Simulation summary

r2SCAN+SOC gives the (10-10) facet of hexagonal SrLa2Cu6 [No. 191] (slab thickness = 19.1 Å) (remark: doubtful: it includes the strain energy of another functional's geometry) a γ_surf of 1.2 J/m2.
PBEsol predicts that the (110) facet of tetragonal PbSn2SSe2 [No. 139] (slab thickness = 14.8 Å) has a γ_surf of 0.3 J/m2.
HSE06 predicts that the (010) facet of orthorhombic TiRh [No. 63] (slab thickness = 9.3 Å) (remark: doubtful: it includes the strain energy of another functional's geometry) has a γ_surf of 1.9 J/m2.
PET-OMat-S (machine-learned potential) gives the (110) facet of tetragonal Ni3AuZn2 [No. 123] (slab thickness = 7.9 Å) a γ_surf of 1.3 J/m2.
r2SCAN gives the (100) facet of tetragonal LaRh2Si2N [No. 139] (slab thickness = 6.0 Å) a γ_surf of 1.9 J/m2.
PET-OMat-S (machine-learned potential) gives the (11-20) facet of rhombohedral Ga4AlAs3Sb2 [No. 160] (slab thickness = 4.1 Å) a γ_surf of 0.4 J/m2.
r2SCAN gives the (10-10) surface of VGaO3 [P63/mmc] (5.5 Å film) (remark: doubtful) a γ_surf of 1.2 J/m2.
r2SCAN predicts that the (110) facet of tetragonal Sc4HfRu [No. 123] (slab thickness = 4.5 Å) has a γ_surf of 1.4 J/m2.
HSE06 predicts that the (11-20) facet of trigonal Cd3HgTe4 [No. 156] (slab thickness = 4.6 Å) has a γ_surf of 0.1 J/m2.
PBEsol gives the (001) facet of monoclinic manganese metagermanate [No. 15] (slab thickness = 7.7 Å) (remark: not the ground state) a γ_surf of 1.1 J/m2.
r2SCAN+D4 gives the (010) surface of CaAg3Ga3 [P21/m] (8.7 Å film) a γ_surf of 1.0 J/m2.
r2SCAN predicts that the (001) facet of tetragonal AuCu3Al2 [No. 141] (slab thickness = 5.7 Å) has a γ_surf of 1.7 J/m2.
PET-OMat-S (machine-learned potential) gives the (110) surface of Cr4SnS8 [F-43m] (10.6 Å film) a γ_surf of 0.7 J/m2.
r2SCAN gives the (100) surface of VO2 [I4/m] (5.0 Å film) a γ_surf of 0.6 J/m2.
HSE06 predicts that the (001) facet of orthorhombic InSn [No. 59] (slab thickness = 20.1 Å) (remark: doubtful: it includes the strain energy of another functional's geometry) has a γ_surf of 0.3 J/m2.
PET-OMAD-S (machine-learned potential) predicts that the (100) facet of tetragonal YCo2Si2 [No. 139] (slab thickness = 7.7 Å) has a γ_surf of 2.2 J/m2.
HISS predicts that the (101) facet of tetragonal Sc3CuAl2 [No. 123] (slab thickness = 9.2 Å) (remark: doubtful: it includes the strain energy of another functional's geometry) has a γ_surf of 1.6 J/m2.
r2SCAN predicts that the (100) facet of tetragonal hafnium monosulfide [No. 109] (slab thickness = 11.8 Å) has a γ_surf of 1.7 J/m2.
r2SCAN gives the (100) facet of tetragonal BaMgAg [No. 139] (slab thickness = 11.8 Å) a γ_surf of 0.6 J/m2.
N12-SX predicts that the (001) facet of tetragonal Sr4CaO5 [No. 87] (slab thickness = 7.6 Å) (remark: doubtful: it includes the strain energy of another functional's geometry) has a γ_surf of 0.6 J/m2.
PBEsol gives the (111) facet of cubic Hf6In2S [No. 225] (slab thickness = 15.8 Å) a γ_surf of 2.1 J/m2.
r2SCAN predicts that the (110) facet of tetragonal Sc4ZrRh5 [No. 123] (slab thickness = 4.5 Å) has a γ_surf of 1.6 J/m2.
r2SCAN predicts that the (010) surface of Ti4In [Immm] (5.8 Å film) has a γ_surf of 1.9 J/m2.
r2SCAN gives the (110) surface of In2NAs [Pmc21] (13.5 Å film) a γ_surf of 0.5 J/m2.
HSE06 predicts that the (100) surface of BaFeRhAs2 [I-4m2] (6.0 Å film) (remark: doubtful: it includes the strain energy of another functional's geometry) has a γ_surf of 0.3 J/m2.
r2SCAN+rVV10 gives the (11-20) facet of hexagonal Ta2MoCrN4 [No. 187] (slab thickness = 4.2 Å) a γ_surf of 2.9 J/m2.
HSE06 gives the (10-10) facet of hexagonal La3Rh2CuIn3 [No. 189] (slab thickness = 6.5 Å) (remark: doubtful: it includes the strain energy of another functional's geometry) a γ_surf of 1.0 J/m2.
HSE06 gives the (110) facet of orthorhombic Ti2Pd3 [No. 63] (slab thickness = 4.4 Å) (remark: doubtful: it includes the strain energy of another functional's geometry) a γ_surf of 1.8 J/m2.
MACE-MPA-0 (machine-learned potential) gives the (110) facet of monoclinic Sc5Co [No. 12] (slab thickness = 12.4 Å) a γ_surf of 1.2 J/m2.
HSE06 gives the (110) facet of cubic TiMo3 [No. 225] (slab thickness = 8.8 Å) (remark: doubtful: it includes the strain energy of another functional's geometry) a γ_surf of 2.8 J/m2.
r2SCAN+D3(BJ)-ATM gives the (100) surface of CaYSe2F [P4/nmm] (5.9 Å film) (remark: doubtful: the cell's symmetry or starting geometry may have kept it from a lower structure) a γ_surf of 1.0 J/m2.
LDA predicts that the (111) surface of Mg3Ga [Pm-3m] (12.4 Å film) (remark: doubtful: it includes the strain energy of another functional's geometry) has a γ_surf of 0.7 J/m2.